Simulation summary

Crystal & Case & Method & Remark & Quadrupole coupling C_Q of ¹¹⁵In [MHz] \\
\hline
a-InGaZnO$_4$ model prepared by cooling at 270 K/ps & In atom (bonded to 5 O; 3.52 Å from the defect) at an O vacancy holding one H (charge -1; as H on metal; the missing O was bonded to 2 In and 2 Zn; nearest metals Zn at 1.9 Å, In at 2.0 Å, In at 2.5 Å, Zn at 2.8 Å and In at 3.5 Å) & LAK on r²SCAN geometries & such values missed their lab check, which had only other elements; a learned potential made the glass; metals trap two of the electrons, and in HSE06 such forms are almost never as stable as charge +1; includes a lasting rearrangement of the glass & 197 \\